crystal & symmetry & method & states at the Fermi level per eV per atom of its element (Ba 5d) & states at the Fermi level per eV per atom of its element (Au 5d) & states at the Fermi level per eV per atom of its element (Ge 4s) & states at the Fermi level per eV per atom of its element (Ge 4p) \\
\hline
Ba6Au5Ge (barium gold germanide) & Cmmm, No. 65 & r2SCAN & 1.01 & 0.051 & 0.025 & 0.72 \\